{"formula": "InAl2As3", "sg": "Cc, no. 9", "xc": "SOGGA", "hole effective mass (harmonic mean over directions) [m₀]": 0.168}
{"formula": "Mg2CdZn3S6", "sg": "P31m, no. 157", "xc": "GLLB-SC", "hole effective mass (harmonic mean over directions) [m₀]": 0.583}
{"formula": "InSnI3", "sg": "R-3, no. 148", "xc": "DFT-PBEsol", "hole effective mass (harmonic mean over directions) [m₀]": 0.323}
{"formula": "SrCaMgPBi", "sg": "Cmc2_1, no. 36", "xc": "PBEsol+D3", "hole effective mass (harmonic mean over directions) [m₀]": 0.264}